r2SCAN+U predicts that Co3Mn5O16 (space group Cm) has an average volume per atom of 10 Å³/atom. r²SCAN predicts that tetragonal YAgGa3 (space group I-4m2) has a R at λ = 450 nm of 55 %, a R at λ = 550 nm of 53 %, a R at λ = 633 nm of 54 % and a R at λ = 650 nm of 55 %. r2SCAN+rVV10 gives monoclinic Na2ThPuTe4 (space group P2/m) a Fermi-level DOS including spin-orbit effects of 0.53 per eV per atom. r2SCAN+U predicts that monoclinic HfVSi2O7 (space group C2) has a mean net atomic charge of Hf from Bader analysis of 2.78 e, a mean net atomic charge of V from Bader analysis of 1.58 e, a mean net atomic charge of Si from Bader analysis of 3.34 e and a mean net atomic charge of O from Bader analysis of -1.58 e. r2SCAN+U predicts that monoclinic MgV4O10 (space group Pm) has a Mg-site Vzz of 0.88 ×10²¹ V/m², an EFG asymmetry parameter η at the Mg site of 0.49, a size of the Mg NMR quadrupolar coupling CQ of 4.22 MHz and a highest ν_NQR(Mg) of 1.21 MHz. r²SCAN gives orthorhombic BaAu3In3 (space group Pmmn) an average atomic basin volume of barium from Bader analysis of 26.3 Å3, an average atomic basin volume of gold from Bader analysis of 26.5 Å3 and an average atomic basin volume of indium from Bader analysis of 21.3 Å3. r2SCAN+rVV10 gives Na(NO3)2(O2) (space group P-1) a valence band DOS mass of 9.4 m_e, an effective density of states at the valence band edge at room temperature of 7.2e+20 cm⁻³ and an E(VB) − E(VB−1) in the spin channel of the valence-band maximum of 0.40 eV. r²SCAN gives monoclinic Cu4InGa (space group C2/m) a mean net atomic charge of Cu from Bader analysis of -0.14 e, a mean net atomic charge of In from Bader analysis of 0.39 e and a mean net atomic charge of Ga from Bader analysis of 0.16 e.